formula & space group & system & functional & remark & result \\
\hline
Ba$_{2}$Ni$_{3}$PdP$_{8}$ & #115 & - & SevenNet-l3i5 (machine-learned potential) & - & volume per atom 18 Å³ per atom \\
Ag3CuAl6 & P3m1 & - & DFT (PBEsol) & - & calculated bandgap energy 0.0 eV \\
TiMo$_{3}$Se$_{6}$Te$_{2}$ & #44 & - & r2SCAN+rVV10 & - & electronic density of states near the Fermi level (within about 0.4 eV) 0.451 states/eV per atom \\
LiCa$_{2}$AgCl$_{6}$ & #146 & +2% biaxial strain in the (0001) plane & r2SCAN meta-GGA & - & volume per atom 25 Å³ per atom \\
NpAu$_{2}$Sn$_{2}$ & #139 & - & HSE06 hybrid DFT & not the ground state & net spin moment 0.9 μB per atom \\
Sc$_{2}$Te$_{3}$ & #70 & +1.2% shear strain between [100] and [001] & SCAN0 & - & calculated direct band gap 1.504 eV \\
Ta$_{4}$ReTe$_{10}$ & #8 & -1% biaxial strain in the (001) plane & r2SCAN+rVV10 & - & a 20.04 Å; unit cell dimension b 3.617 Å; cell length c 11.05 Å; D$_{calc}$ 9.126 g cm⁻³; ⟨d$_{NN}$⟩ 2.748 Å; shortest Re–neighbor distance in the first coordination shell 2.696 Å \\
γ-FeSi$_{2}$ & - & - & WC & - & electronic density of states near the Fermi level (within about 0.2 eV) 0.864 states/eV per atom; average v$_{F}$ 4.120 10⁵ m/s \\
In4Al3Sb7 & R3m & +3% biaxial strain in the (0001) plane & MACE-MPA-0 (machine-learned potential) & - & E(ε) − E(0) 15.52 meV atom⁻¹; half-trace of the in-plane stress tensor (compression negative) 2.367 GPa \\
Mn5FeCo6 & Cmmm & - & MEAM (force field) & - & K$_{0}$ 183 GPa \\
VNiAs & #62 & +2% uniaxial strain along [100] & HSE06 hybrid DFT & - & volume per atom 13 Å³ per atom \\
Pt$_{7}$Ge & #225 & - & PET-OMAD-S (machine-learned potential) & - & formation energy from the elements -0.2 eV atom⁻¹ \\
Pb$_{2}$Hg$_{3}$S$_{4}$Se & #44 & - & r2SCAN meta-GGA & - & formation energy from the elements -0.3 eV atom⁻¹ \\
CrV$_{2}$CN$_{2}$ & #69 & - & DFT (PBEsol) & - & volume per atom 9 Å³ per atom \\
Sr$_{3}$Zn$_{6}$Sn$_{3}$PbGe$_{2}$ & #42 & on the lattice of Sr3Zn6Ga3PbGe2 & r2SCAN meta-GGA & - & electronic density of states near the Fermi level (within about 0.4 eV) 0.270 states/eV per atom \\
GaBNSb & #156 & - & DFT-LDA & - & electronic density of states near the Fermi level (within about 0.4 eV) 0.147 states/eV per atom \\
BaSiO3 & P212121 & - & CHGNet 0.3.0 (machine-learned potential) & - & volume per atom 17 Å³ per atom \\
ZrSc$_{2}$Ti$_{3}$Sn$_{3}$ & #38 & - & HISS & doubtful: it relaxed to a cell whose proportions differ from the given one's by over 8% & calculated bandgap energy 0.0 eV \\
Li2HSbS4 & P1 & - & r2SCAN meta-GGA & doubtful & electron effective mass 0.91 mₑ \\
CsRbK4I6 & C2/m & - & r2SCAN meta-GGA & - & electron effective mass 0.35 mₑ \\
YPt$_{2}$Ni & #123 & - & r2SCAN+SOC & - & electronic density of states near the Fermi level (within about 0.2 eV) 0.612 states/eV per atom; maximum atom-resolved spin moment 0.482 Bohr magnetons; largest orbital moment magnitude on any atom 0.024 Bohr magnetons \\
C$_{18}$H$_{15}$ClF$_{3}$NO & #1 & - & DFT-LDA & doubtful & hole effective mass (harmonic mean over directions) 4.771 mₑ \\
CuO$_{2}$F & #20 & -2% biaxial strain in the (001) plane & HSE06+D3(BJ) & doubtful & calculated bandgap energy 0.3 eV \\
Mg$_{2}$BiSbN$_{4}$ & #31 & - & evGW@r2SCAN & - & calculated direct band gap 2.629 eV \\
orthorhombic Sr2Ge & Pnma & - & DFT (PBEsol) & - & hole effective mass (harmonic mean over directions) 0.191 mₑ \\
pyrite-type PtN$_{2}$ & - & -0.8% biaxial strain in the (001) plane & HISS & - & calculated bandgap energy 3.4 eV \\
Ca3SeO6 & R-3 & - & DFT (PBEsol) & without LO-TO splitting & maximum zone-center phonon frequency (no LO-TO splitting) 719 cm^-1 \\
ordered Zn$_{0.2}$Hg$_{0.8}$Se$_{0.2}$Te$_{0.8}$ & #44 & - & r2SCAN meta-GGA & - & a 4.526 Å; unit cell dimension b 4.528 Å; cell length c 32.10 Å; D$_{calc}$ 7.357 g cm⁻³; ⟨d$_{NN}$⟩ 2.748 Å \\
Lu$_{3}$AlO$_{6}$ & #36 & +2.4% biaxial strain in the (100) plane & HSE06 hybrid DFT & - & longest Lu bond length in the first coordination shell 2.558 Å; perpendicular strain ε$_{⊥}$ along the (100) normal -1.179 % \\
BaMoWO$_{6}$ & #162 & - & DFT (PBEsol) & - & volume per atom 15 Å³ per atom \\
Ni$_{4}$AuAgIn$_{6}$ & #10 & - & r2SCAN meta-GGA & - & volume per atom 19 Å³ per atom \\
Ga$_{2}$InAs$_{2}$Sb & #156 & - & DFT (PBEsol) & doubtful: two programs disagree under PBEsol & Poisson's ratio ν$_{H}$ in the Hill approximation 0.273; empirically predicted hardness H$_{V}$ 4.640 GPa; v$_{t}$ (polycrystal) 2.368 km/s; Debye temperature from elastic constants 263.0 K \\